DFT results

Formula  Space group  Case  Theory  Result
TaNb2Mn3  P4/mmm  neutral Mn vacancy (next to 4 Nb and 4 Ta), 24-atom cell  PBEsol  DOS near EF (about ±0.4 eV) 0.534 states/eV per atom
Sc2BiO2  I4/mmm  -  HSE06  atomic volume 17 Å³/atom
FrK2H3  P-3m1  (11-20) face, d_slab = 8.3 Å  HSE06  valence band maximum below the vacuum level 3.8 eV
LiTaIrAl  F-43m  -  vdW-DF-C09  calculated Eg (direct) 1.270 eV